First-principles data

Within DFT-r2SCAN, RhZn3Ga in P2_13, cubic is found to have a wavelength at the reflectance minimum of 560 nm and a reflectance at the dip of 53 %.

Within DFT-r2SCAN, Zr2Zn2InAl in P-6m2 is found to have a wavelength at the reflectance minimum of 440 nm and a reflectance at the dip of 41 %.

Ca2PdBi2 in C2/m, monoclinic was studied in r2SCAN+rVV10, where its wavelength at the reflectance minimum equals 570 nm and its reflectance at the dip equals 37 %.

MgNi4Rh in F-43m, cubic was studied in DFT-r2SCAN, where its wavelength at the reflectance minimum equals 580 nm and its reflectance at the dip equals 57 %.

Within DFT-r2SCAN, BaAuZn2Ga in Imm2, orthorhombic is found to have a wavelength at the reflectance minimum of 550 nm and a reflectance at the dip of 60 %.

Ba2LaMg9 in R-3m, rhombohedral was studied in DFT-r2SCAN, where its wavelength at the reflectance minimum equals 550 nm and its reflectance at the dip equals 52 %.

Within DFT-r2SCAN, ZrCrAs in P-62m, hexagonal is found to have a wavelength at the reflectance minimum of 700 nm and a reflectance at the dip of 50 %.

Within DFT-r2SCAN, BaSrPdAu in Amm2, orthorhombic is found to have a wavelength at the reflectance minimum of 530 nm and a reflectance at the dip of 41 %.